DFT results

1. PbCuPt2O6 [Cmmm]: PBEsol formation energy -0.71 eV/atom
2. BaAgCuBi2 [P4/nmm]: MS0 density of states within about 0.2 eV of the Fermi level 0.369 states/eV per atom
3. trigonal molybdenum selenide (Mo₂Se) [P3̄m1, #164]: r2SCAN density of states within about 0.2 eV of the Fermi level 0.783 states/eV per atom
4. Ru3Ni [Pmm2]: PBEsol bulk modulus 318 GPa